Simulation summary

| Formula | Space group | Case | Functional | Remark | Result |
|---|---|---|---|---|---|
| V_O near the GeO2/Ge(001) interface | - | d = 0.9 Å from interface 2 into a-GeO2, local coordination 2 × Ge | hybrid DFT (HSE06) | one site in one model; one charge is only metastable; this method missed its lab check; includes rebonding | energy level above the valence band of germanium for a vertical change of charge state from +1 to 0 0.31 eV; relaxation energy after the vertical transition from charge +1 to 0 2.03 eV; ΔQ between the relaxed geometries of charge states +1 and 0 15.2 amu^½ Å |
| monoclinic HfO2 | P21/c | C on O's site next to Y on Hf's site, charge 0, spin 1/2, on the O site with 3 Hf at a mean 2.08 Å, about C1 symmetry, nucleus: Hf with 7 O at 2.04 to 2.24 Å, 3.15 Å from the atom with the most spin | PBEsol on HSE06 geometries | - | net spin within the atom's Voronoi cell 0.012 electrons |
| bare tetragonal SrTiO3(001), TiO2-ended | - | ordered monolayer of the alcohol C18H38O (R-OH → RO* + H*, R = octadecyl, H* on a surface anion) | r²SCAN+rVV10 on rev-vdW-DF2 geometries | this kind of calculation missed its lab check; at one density or more, protons moved, so the layer isn't quite the equation's product | packing density with the lower energy per molecule (3.3 vs. 4.95) 3.30 molecules/nm² |
| a-SiO2 terminated by OH at an areal density of 4.1 nm⁻² | - | band of the Si-O stretch of OH bonded to Ru and Si (one mode per cell) at the reacting site before the step O-H* + O-Ru(EtCp)* → (O)2Ru* + EtCpH (earlier: Ru(EtCp)(dmpd) binds at O-H and loses dmpd as Hdmpd; dmpd = 2,4-dimethylpentadienyl), supercell cross-section 1.5 nm² | r²SCAN+rVV10 | not checked against measurements; one small patch, and a learned potential made the glass | absolute IR intensity A per cell (E-field perpendicular to the surface) 1.4 km/mol |
| rutile tin(IV) oxide | P42/mnm, no. 136 | Cr_Sn defect, charge +1, spin 1/2, about D2h symmetry, nucleus: Cr with 6 O at 1.89 to 1.90 Å, part of the defect and with the most spin | r²SCAN on HSE06 geometries | the ground state is unsure | net spin within the atom's Voronoi cell 1.274 electrons |
| reaction Co(acac)2(g) + 9/5 SiH4(g) → Co(s) + 9/5 SiH3OC(CH3)(CHC(CH3)(O))(g) + 1/5 CO2(g) + 4/5 CH4(g) | - | acac: acetylacetonate | r²SCAN+rVV10//rev-vdW-DF2 | this method missed its lab check, putting depositions too far uphill | reaction energy (electronic) -1.41 eV; Gibbs free energy change at 200 °C for gaseous reactants and products each at 1 bar -1.44 eV; Gibbs free energy change at 300 °C for gaseous reactants and products each at 1 bar -1.48 eV; Gibbs free energy change at 400 °C for gaseous reactants and products each at 1 bar -1.51 eV |
| gallium zinc oxide (amorphous, 1 Ga per 1 Zn) | - | O atom (of those within 4 Å) whose 1s level changes most at an O vacancy (charge +2) | r²SCAN with a full core hole | such values missed their lab check; a learned potential made the glass; most sites include a lasting rearrangement of the glass | mean O K-edge NEXAFS onset of the 5 sites having 3 Ga as bonded neighbours (threshold of 0.25 Mb, spectra broadened by 1 eV and calibrated to the experimental peak of ZnO) 532.62 eV; onset energy of oxygen K-shell absorption (0.25 Mb crossing, 1 eV spectral broadening, calibrated with the measured ZnO peak, average of the 5 atoms with bonds to 3 Ga and 1 Zn) 533.23 eV; onset energy of oxygen K-shell absorption (0.25 Mb crossing, 1 eV spectral broadening, calibrated with the measured ZnO peak, average of the 7 atoms with bonds to 1 Ga and 2 Zn) 531.92 eV; center of gravity of the O K-edge absorption from 528 to 548 eV (mean of 36 sites, 1 eV broadening, energy scale calibrated to the measured ZnO peak) 538.65 eV; center of gravity of the O K-edge absorption spectrum between 528 and 548 eV (broadened by 1 eV, calibrated against the measured peak of ZnO, lowest of 36 sites) 538.28 eV; centroid energy Ec of the O K-edge X-ray absorption spectrum (integration window 528–548 eV, 1 eV broadening, measured ZnO peak as energy calibrant, largest value for 36 sites) 539.01 eV |
| the aqueous conversion of [Fe(C4H5NO4)(H2O)3]⁺ (distorted octahedral, sextet, ligand bound by 1 amine N and 2 carboxyl O) to [Fe(C4H6NO4)(OH)(H2O)2]⁺ (octahedral, sextet, ligand bound by 1 amine N and 2 carboxyl O, protonated at carboxyl O) | - | balanced by liquid water; ligand, in any protonation state: iminodiacetate | PBE0-D3(BJ)/SMD//B3LYP-D4 with no outer waters | not checked against measurements | standard Gibbs energy difference (products − reactants) at 25 °C 22.3 kJ/mol |